formula	space group	theory	result
IrNi2Pt3	Cmmm	r2SCAN	calculated bandgap energy 0.00 eV
CaPd4In3	P4/mmm	r2SCAN	ε1 at 633 nm -3.3; imaginary part of the dielectric constant at a wavelength of 633 nm 11
AgPd6Sn	P4/mmm	r2SCAN	imaginary part of the interband dielectric function at 3 eV 10; imaginary part of the interband dielectric function at 5 eV 5.9
Al3LaRh	I4mm	r2SCAN	ħω_p 4.61 eV; root-mean-square Fermi velocity 5.23 ×10⁵ m/s; bulk resistivity × electron mean free path 12.7 ×10⁻¹⁶ Ω m²; ħω_p,min 3.66 eV; maximum Drude plasma frequency 5.02 eV; ρλ product along the best axis 10.6 ×10⁻¹⁶ Ω m²
Ca3S2Se	Immm	r2SCAN	n-type DOS effective mass 1.0 mₑ; Nc at room temperature 2.6e+19 cm^-3; energy offset of the second conduction band from the first 0.68 eV; valence-band hole effective mass 0.75 mₑ; hole DOS effective mass 0.81 mₑ; NV (300 K) 1.8e+19 cm^-3
CoLaSi2	R-3m	r2SCAN	imaginary part of the interband dielectric function at 3 eV 9.7; imaginary part of the interband dielectric function at 5 eV 9.9
La2Re3B7	Pcca	r2SCAN	average imaginary part of the interband relative permittivity (800–2500 nm) 28
Pd2SbSn8	P1	r2SCAN	ħω_p 3.45 eV; root-mean-square Fermi velocity 5.71 ×10⁵ m/s; bulk resistivity × electron mean free path 25.6 ×10⁻¹⁶ Ω m²; ħω_p,min 3.17 eV; maximum Drude plasma frequency 3.71 eV; ρλ product along the best axis 22.8 ×10⁻¹⁶ Ω m²
CoRu2V3	P4/mmm	r2SCAN	average imaginary part of the interband relative permittivity (800–2500 nm) 40
I5PY4	C2/m	r2SCAN+rVV10	ε1 at 633 nm 3.4; imaginary part of the dielectric constant at a wavelength of 633 nm 8.5
C4HgMnN4Se4	I-4	r2SCAN	average electron effective mass 1.70 mₑ
Li6Nb2O7	P-1	r2SCAN	single-crystal elastic constant C45 -9.3 GPa; single-crystal elastic constant C46 -5.0 GPa; single-crystal elastic constant C56 1.1 GPa